bixbyite indium(III) oxide, Cd at the In position (CdIn), In site with O coordination number 6 and average bond distance 2.19 Å, supercell moment 2 μB for charge +1, 1 μB for charge 0 by DD-r²SCAN (remark: the same atoms are lower as another defect; the carrier moves to other atoms on the way, and a lower barrier may exist; the host also self-traps holes; such barriers missed their lab check, and real ones can be far lower) → classical hole trapping barrier from configuration-coordinate potential energy curves, defect charge 0 before capture 0.03 eV, hole capture barrier from Marcus theory (initial charge state 0) 0.00 eV
GaAs(110) with one OH on each surface Ga atom and one H on each surface As atom, Cl atom (in Cl5Si2; bonded to Si; one of 5 alike) of the adsorbed product of the step O-H* + Si2Cl6 → O-Si(SiCl3)Cl2* + HCl (SiCl3 = trichlorosilyl), surface coverage 0.74 nm⁻² by r²SCAN ΔSCF on r²SCAN+rVV10 geometries (remark: its lab check passed, but had no case like this; the surface is metastable, as it has a lower form; the product may have lower forms) → Cl 2p3/2 core-level binding energy (CLBE, from the surface's pre-adsorption vacuum level, aligned to one measured peak) 205.29 eV
a-InGaO (In:Ga = 1:5), In atom (bonded to 6 O; 3.97 Å from the defect) at interstitial H (charge -1; as H on metal; nearest metals Ga at 1.5 Å, Ga at 2.2 Å, Ga at 2.6 Å, Ga at 3.2 Å and Ga at 3.3 Å) by LAK on r²SCAN geometries (remark: such values missed their lab check, which had only other elements; a learned potential made the glass; usually not the lowest form at this charge) → ¹¹⁵In NMR quadrupolar coupling parameter C_Q 210 MHz
gaseous CHBr2, name: dibromomethyl radical by binary-encounter-Bethe (BEB) theory on G0W0 levels//ωB97X-D3(BJ) (remark: not checked against measurements) → electron-impact total ionization cross section (TICS) at 70 eV 10.9 Å², electron-impact total ionization cross section (TICS) at 100 eV 10.2 Å², electron-impact total ionization cross section (TICS) at 200 eV 7.68 Å², electron-impact total ionization cross section (TICS) at 500 eV 4.32 Å², electron-impact total ionization cross section (TICS) at 1000 eV 2.57 Å²
4H-silicon carbide, As–F complex (AsSi–FC), 4H polytype, charge +1, spin 1/2, on the hexagonal site of Si and the quasi-cubic site of C, about C1 symmetry, nucleus: C with 4 Si at 1.87 to 1.89 Å, 4.62 Å from the atom with the most spin by HSE06 → ¹³C Fermi contact term a 21.5 MHz, dipolar part of the ¹³C hyperfine interaction, (A∥ − A_iso)/2 1.07 MHz, spin density integrated over the atom's Voronoi cell 0.013 electrons, integrated s spin density inside the atomic PAW sphere 0.003 electrons, p-projected spin magnetization within the atom's PAW sphere 0.005 electrons
hydroxylated α-cristobalite SiO2(101) with 4.9 single silanols per nm², reaction O-Y(C5H5)2* + O3 → O-Y(C5H5)(C5H5O3)* (oxidant's insertion; following O-H* + YCp3 → O-Y(C5H5)2* + CpH; the grafted Y is bonded to one O and one OH of the surface), in-plane supercell area 1.63 nm² by r²SCAN+rVV10 (remark: not checked against measurements; one determinant describes ozone poorly) → energy barrier measured from the adsorbed state 0.16 eV, energy of the transition state above the separated reactants -0.46 eV, energy barrier of the reverse step 0.72 eV
hafnia in Pca21, Al–Ti complex (AlHf–TiHf), charge 0, spin 1/2, about C1 symmetry, nucleus: O with 1 Al at 2.01 Å, 2 Hf at 2.05 to 2.17 Å and 1 O at 2.26 Å, 2.26 Å from the atom with the most spin by PBEsol on HSE06 geometries (remark: a lower, rearranged state exists; the electron may be partly the host's own) → ¹⁷O isotropic hyperfine coupling constant -43.1 MHz, ¹⁷O dipolar hyperfine coupling T (A∥ = a_iso + 2T) -43.3 MHz, oxygen-17 quadrupole coupling constant (QCC) -3.41 MHz, spin density integrated over the atom's Voronoi cell 0.275 electrons
a-GaZnO (Ga:Zn = 2:1), O atom (bonded to 3 Ga and 1 Zn; 3.79 Å from the defect) at interstitial H (charge -1; as H on metal; nearest metals Ga at 1.7 Å, Ga at 1.8 Å, Zn at 2.7 Å, Zn at 3.0 Å and Ga at 3.1 Å) by r2SCAN (remark: such values missed their lab check; a learned potential made the glass; usually not the lowest form at this charge; the sign means little, as η is near 1) → ¹⁷O quadrupolar coupling constant C_Q 3.86 MHz, η (EFG) 0.96
gas-phase oxidative addition WCp2 + SiH2Cl2 → WH(SiHCl2)Cp2 by transition-state theory with Eckart tunneling on PW6B95-D3(BJ)//ωB97X-D3(BJ) (remark: the same calculation in ωB97M-V missed its lab check on rates; part of the path wasn't followed, so the barrier may be higher; needs a change of spin, so may be far slower; overstated, as the saddle lies below the reactants; may be far slower at low pressure; strong spin-orbit coupling is left out) → log10 of the high-pressure-limit rate constant (cm³ molecule⁻¹ s⁻¹) for the triplet pathway at 100 °C -13.4, log10 of the high-pressure-limit rate constant (cm³ molecule⁻¹ s⁻¹) for the triplet pathway at 200 °C -13.7, log10 of the high-pressure-limit rate constant (cm³ molecule⁻¹ s⁻¹) for the triplet pathway at 300 °C -13.9, log10 of the high-pressure-limit rate constant (cm³ molecule⁻¹ s⁻¹) for the triplet pathway at 400 °C -14.0
Rh adatom on Ni(100) by r²SCAN+rVV10 (remark: this method missed its lab check on metal adatoms) → adsorption energy relative to the free atom (negative = bound) -5.002 eV
H2O2 adsorbed on Co(0001) by RPBE//rev-vdW-DF2 (remark: the same calculation in rev-vdW-DF2 missed its lab check; some starts fell apart, so it may be short-lived) → E_ads (negative if bound) -0.05 eV, E_form using H2O gas and H2 gas as references 3.44 eV
second transition state in the aqueous oxidation of the Si-Ge bond of Si(OH)3-Ge(SiH3)3 (a cluster model of SiGe) by peracetic acid, 3 further explicit waters, etchant at 1 mol/L, multistep oxidation; at this point: Ge-O forms, Si-Ge breaks and O-O breaks by ωB97M-V/SMD//B3LYP-D4 → Wiberg index of the scissile Si–Ge bond to the leaving group 0.68, IAO-derived charge of the silicon center 1.62 e, IAO partial charge of the leaving germanium atom -0.34 e
zinc blende AlN with As on 4.17% of the anion sites, Al48N46As2 supercell, cell shape and volume relaxed to zero stress by r²SCAN+rVV10 → mean qB(Al) 2.48 e, mean qB(N) -2.49 e, mean qB(As) -2.28 e
adsorbate-free AlN(10-10), ordered monolayer of the thiol C11H22S (R-SH → RS* + H*, R = undec-10-enyl, H* on a surface anion), 2.59 molecules/nm², 2 per cell by optB88-vdW on rev-vdW-DF2 geometries (remark: not checked against measurements) → per-molecule reaction energy ΔEr (from the uncoated surface and gaseous reactant, ΔEr < 0 favorable) -4.17 eV
aqueous species GeF(OH)2⁻, trigonal-pyramidal geometry, singlet state by ωB97M-V/SMD//B3LYP-D4 with 12 explicit outer waters → total intrinsic atomic orbital (IAO) charge on the outer waters -0.35 e
the gas-phase dissociative electron attachment e⁻ + Ti(NCO)(NMe2)3 → Ti(NCO)(NMe2)2 + NMe2⁻ by ωB97M-V//ωB97X-D3(BJ) (remark: not checked against measurements) → thermodynamic threshold (T = 0 K) 2.77 eV
hafnium orthosilicate in I41/amd, Pd in an interstitial position (Pd_{i}), in the lowest-lying minimum on its diffusion path by r2SCAN (remark: not checked against measurements) → lowest eigenvalue of the elastic dipole tensor in charge state 0 (positive for lattice expansion) 13.0 eV, middle principal value of the elastic dipole tensor Pij at q = 0 (positive = expands the crystal) 14.5 eV, largest eigenvalue of the defect force-dipole tensor at charge 0 (positive when the defect expands the lattice) 18.2 eV
Si(111) with one Cl on each top Si atom, etch step (*Si)3SiCl + H(g) → (*Si)2SiHCl + *Si• (H• breaking the Si-Si back bond), 1.15 nm² slab cell by transition-state theory on HSE06-D3(BJ)//r²SCAN+rVV10 with a ωB97M-V cluster correction (remark: r2SCAN+rVV10 missed its lab check on barriers; semilocal DFT tends to lower or remove radicals' barriers; the saddle may be that of another motion) → common logarithm of the reaction frequency per free site in s⁻¹ at 25 °C, gas supplied at 1 Torr -1.1, common logarithm of the reaction frequency per free site in s⁻¹ at 250 °C, gas supplied at 1 Torr 1.5, common logarithm of the reaction frequency per free site in s⁻¹ at 600 °C, gas supplied at 1 Torr 3.0
transition state of the gas-phase oxidative addition NbHCp2 + CH3OH → NbH2(CH3O)Cp2, on the singlet potential energy surface by ωB97X-D3(BJ) → unsigned imaginary frequency νi 1308 cm^-1, total Hirshfeld charge of the reactant 1 fragment 0.20 e
gaseous ZnEt(NiPr2), name: (diisopropylamido)(ethyl)zinc by binary-encounter-Bethe (BEB) theory on G0W0 levels//ωB97X-D3(BJ) (remark: not checked against measurements) → electron-impact total ionization cross section (TICS) at 8 eV 0.0905 Å², electron-impact total ionization cross section (TICS) at 10 eV 0.569 Å², electron-impact total ionization cross section (TICS) at 12 eV 1.34 Å², electron-impact total ionization cross section (TICS) at 15 eV 4.24 Å², electron-impact total ionization cross section (TICS) at 20 eV 10.5 Å², electron-impact total ionization cross section (TICS) at 30 eV 19.6 Å²
diplatinum silicide in I4/mmm, freestanding 0.66 nm thick membrane with (101) surface orientation, made, [1-1-1] transport at 300 K, 6 atomic layers, two Pt-terminated surfaces with an as-cut outer Pt–Si interlayer distance of 0.82 Å by PBEsol + non-self-consistent spin-orbit coupling on rescaled r²SCAN geometries (remark: not checked against measurements) → ballistic Landauer conductance per width 4.07 G₀/nm, ballistic electrical conductance divided by cross-section area 0.481 ×10¹⁵ S/m², ballistic G/A as a fraction of the bulk value 0.636, conductivity relative to bulk at the same constant relaxation time 0.543
the reaction SiH3Cl* → SiH2Cl* + H* on Si-terminated Mo3Si(110) precovered with 8.9 Si per nm², 1.35 nm² cell by optB88-vdW//rev-vdW-DF2 (remark: the same calculation in rev-vdW-DF2 missed its lab check on clean surfaces' barriers) → intrinsic activation energy of the surface step, from the adsorbed reactant 0.55 eV, reverse barrier height, Eb,rev, from products at infinite separation on the surface 1.28 eV, saddle-point energy with respect to the gaseous reactant 0.07 eV
an extra Br atom in amorphous Ti35Si22N43, in one cell, at the most stable site, with nearby atoms Ti 2.62, Ti 2.72, Ti 2.74 Å away by r2SCAN (remark: a most stable site has a host atom moved to another place, and a lower one may have been missed; a learned potential made the glass) → Bader charge on Br -0.71 e, Br partial volume (approx.) -1.0 Å^3, maximum atomic displacement in the host (occurring for N) 5.28 angstrom
Zn2SnO4 (P4122) with F on 3.12% of the O sites (1.5×10²¹ cm⁻³), periodic array of neutral dopants, site beside 3 Zn and 1 Sn, at the undoped r2SCAN lattice, site symmetry 1, no spin-orbit coupling by r2SCAN (remark: the same calculation in HSE06 missed its lab check; another form is close in energy, and other methods may prefer it) → rigid-band blue shift of the absorption edge of the undoped host at the same electron density 1.375 eV, electron effective mass from the plasma frequency (undoped host, rigid bands, same n) 0.471 m_e, unscreened plasmon energy of the undoped host at matched electron density in the rigid-band approximation (RBA) 2.13 eV
H-containing amorphous SiBCN (8 at.% H, simulated as Si28B24N54C8H10), reaction B-C + HBr → B-Br + H-C of one molecule with one B-C bond, averaged over 3 representative bonds by rev-vdW-DF2 on r²SCAN+rVV10 geometries (remark: the same calculation in r2SCAN+rVV10 missed its lab check on reaction energies; the glass is a bond-switching model; this glass's gap and easiest reactions may be those of defects; many such bonds gave no path) → E(product) − E(empty glass) − E(free molecule) 0.66 eV
substitutional P on an Mo site at the coincidence interface between tetragonal MoSi2(110) and TiN(001), solute coverage 1 atom per 1.06 nm², 6:12 coincidence cell, 1.7° rotation, TiN strained 2.7% and -3.8% by RPBE (remark: the same calculation in r2SCAN missed its lab check; an idealized interface, with no sites tried inside the TiN) → Rice-Wang ΔW_sep per solute, solute retained on the cleaved MoSi2 surface (< 0 embrittling) -1.81 eV
In-Ga-Zn oxide (amorphous, 3:2:1 metal atomic ratio), O atom (bonded to 4 In; 2.53 Å from the defect) at an O vacancy (charge +2; the missing O was bonded to 4 In; nearest metals In at 2.4 Å, In at 2.4 Å, In at 2.6 Å, In at 2.7 Å and Ga at 3.3 Å) by r2SCAN (remark: such values missed their lab check; a learned potential made the glass; includes a lasting rearrangement of the glass) → ¹⁷O quadrupolar coupling constant C_Q 4.88 MHz, η (EFG) 0.29
substitutional Sb on the Ta site in amorphous Ir45Ta55, avg. over sites by r2SCAN (remark: this method missed its lab check; a learned potential made the glass; only 2 sites gave a value; sites were chosen for an easy hop of the host's atom) → vacancy-mechanism activation energy referenced to Ta self-diffusion, ΔEm − Eb with Eb positive for attraction -0.87 eV
reaction of WOF4 with HBr to form WOBrF3 and HF in the gas phase by r²SCAN-D4//ωB97X-D3(BJ) (remark: the same calculation in ωB97M-V missed its lab check on activation energies) → activation enthalpy at 298 K relative to the separated reactants on the singlet surface 35.4 kJ mol⁻¹
elementary step Zn(C2H5)2* → Zn(C2H5)* + C2H5* on Rh(111) at an Zn precoverage of 15.9 nm⁻², slab cell with a surface area of 1.01 nm² by harmonic transition-state theory on r²SCAN+rVV10//rev-vdW-DF2 (remark: the same calculation in rev-vdW-DF2 missed its lab check on clean surfaces' barriers; the slab's lower magnetic state isn't used; may be too fast, as any rise to the separated fragments isn't counted) → log10(k1/s⁻¹), forward step, T = 200 °C 11.0, log10(k1/s⁻¹), forward step, T = 300 °C 11.2, log10(k1/s⁻¹), forward step, T = 400 °C 11.3, log10 of the reaction probability per incident gas molecule at 300 °C 0.0
amorphous-phase Ta2O5, reaction Ta-O + H2S → Ta-SH + H-O of one molecule with one Ta-O bond, attack on Ta bonded to 6 O, cleaving one 1.94 Å bond to O that bridges 2 Ta at 133°, site chosen for low product energy by transition-state theory on r²SCAN+rVV10 (remark: not checked against measurements; a learned potential made the glass; other bonds change too; may be several orders of magnitude too high; the search is unsure in glasses with a metal; includes the molecule's move from another atom, where it may react more easily; the attacked bond doesn't fully break; a higher saddle may lie on the way; no tunnelling or back reaction) → log10 of the rate constant in s⁻¹ from the pre-reaction complex at 25 °C -46.8
ZrO2 (Pca2₁), on a (011) polar-phase template at -3% epitaxial strain, each phase in its own minimum-energy orientation by PBEsol (remark: not checked against measurements) → total energy relative to the ferroelectric orthorhombic (Pca2_1) film 0.0 meV per formula unit